Calculated properties

Crystal, Space group, Functional, Real relative permittivity (n² − k²) at 633 nm, Im(ε) at 633 nm
W2Cr, Cmcm, DFT-r2SCAN, 3.2, 28
Ga2Zn9Sc3, "Immm, orthorhombic", DFT-r2SCAN, -2.8, 19
Co6TiSi6, "P6/mmm, hexagonal", DFT-r2SCAN, 3.7, 14
Ni3TiY2Ge4, "P-4m2, tetragonal", DFT-r2SCAN, -0.75, 17
SrCaMg4, F-43m, DFT-r2SCAN, -14, 5.4
InCuLu, "P-62m, hexagonal", DFT-r2SCAN, -4.0, 17
RhMo3B3, "Cmcm, orthorhombic", DFT-r2SCAN, -3.9, 31
BaAu2BiSb, P21/m, r2SCAN+rVV10, 0.52, 17
RaTeSe2, "Pm, monoclinic", r2SCAN+rVV10, 2.1, 5.2
Zn8Cu4Sr, "I4/mmm, tetragonal", DFT-r2SCAN, -14, 14
AgPt3Ba2Ge4, "P-4m2, tetragonal", DFT-r2SCAN, -9.1, 14
Bi4Pd4Ba3, "Immm, orthorhombic", r2SCAN+rVV10, 0.98, 8.0